According to r2SCAN+rVV10 with HSE06 band edges, cubic Bi4Si3O12(110) deposited on sillenite Bi12GeO20(110) has a band offset VBM(Bi4Si3O12) − VBM(Bi12GeO20) of -0.580 eV and a band offset CBM(Bi4Si3O12) − CBM(Bi12GeO20) of 0.883 eV.
At the r2SCAN+rVV10 level, a rhombohedral Bi2Te2Se(0001)/cubic Xe(111) stack shows a work of separation W_sep of 0.162 J/m^2, a shortest film–substrate distance of 4.35 Å and a dipole-induced potential shift at the interface of 0.128 eV.
According to r2SCAN+rVV10, a hexagonal Ti(0001)/monoclinic Al2O3(100) stack (remark: this method failed a lab check: work of separation) has a work of separation W_sep of 1.28 J/m^2.
According to r2SCAN+rVV10 with HSE06 band edges, tetragonal Na2HgO2(001) deposited on tetragonal K2HgO2(001) has a band offset VBM(Na2HgO2) − VBM(K2HgO2) of 0.163 eV and a band offset CBM(Na2HgO2) − CBM(K2HgO2) of -0.333 eV.